Computed values

[ωB97M-V//ωB97X-D3(BJ)] e + Mo(OH) → Mo+ + OH- + e (ion-pair production, gas phase) (remark: not checked against measurements): thermochemical threshold energy at 0 K = 8.83 eV
[B2GP-PLYP-D3(BJ)//ωB97X-D3(BJ)] electron-impact dissociative attachment of MoH2Cl3 gas forming MoH2Cl2 and Cl⁻ (remark: not checked against measurements): thermochemical threshold energy at 0 K = -0.15 eV
[CCSD(T)//ωB97X-D3(BJ)] neutral Cl loss channel in DEA to gaseous AgCl(PH3) leaving Ag(PH3)⁻ as a loosely bound complex (remark: not checked against measurements): thermochemical threshold energy at 0 K = 3.05 eV
[B2GP-PLYP-D3(BJ)//ωB97X-D3(BJ)] polar dissociation of an isolated IrCl3 molecule to IrCl2⁺ and Cl⁻ by electron impact (remark: not checked against measurements): thermochemical threshold energy at 0 K = 8.87 eV
[CCSD(T)//ωB97X-D3(BJ)] gas-phase InCl2⁺ production via e⁻ + InCl2(NH2) → InCl2⁺ + NH2 + 2e⁻ (remark: not checked against measurements): thermochemical threshold energy at 0 K = 11.10 eV
[r2SCAN-D4//ωB97X-D3(BJ)] gas-phase dissociative ionization e⁻ + RhCp(NH3) → Rh(NH3) + Cp⁺ + 2 e⁻ (remark: not checked against measurements): thermochemical threshold energy at 0 K = 11.71 eV
[r2SCAN-D4//ωB97X-D3(BJ)] CO⁺ + MoCl2(CO) + 2e⁻ fragmentation channel of gas-phase MoCl2(CO)2 under electron impact (remark: not checked against measurements; a ground state's spin is unsure): thermochemical threshold energy at 0 K = 15.96 eV
[PBE0-D3(BJ)//ωB97X-D3(BJ)] the gas-phase dissociative electron attachment e⁻ + nOctSH → CH2CH2CH2CH2CH2CH2SH⁻ (rearranged) + C2H5, parent molecule: 1-octanethiol (remark: not checked against measurements): thermochemical threshold energy at 0 K = 1.17 eV